{"formula": "quartz (silica)", "sg": "P3_221", "case": "B_{Si}–Ge_{Si} center, charge 0, spin 1/2, about C1 symmetry, nucleus: Si with 4 O at 1.61 Å, 4.26 Å from the atom with the most spin", "xc": "HSE06 hybrid DFT", "remark": "the isotropic part lacks core polarization", "isotropic ²⁹Si hyperfine coupling a [MHz]": -0.31, "axial ²⁹Si hyperfine coupling b (A∥ = a + 2b) [MHz]": -0.27}
{"formula": "N_O defect in amorphous InGaZnO4 with a low mass density of 5.24 g cm⁻³", "case": "O site originally coordinated by Ga (1.82 Å), Zn (1.90 Å) and In (2.11 Å)", "xc": "HSE06 (relaxed in HSE06)", "remark": "a learned potential made the glass; not checked against measurements, and a related check on crystals missed; one site in one model", "transition level below conduction band (+1/0) [eV]": 1.59, "transition level above valence band (+1/0) [eV]": 1.14}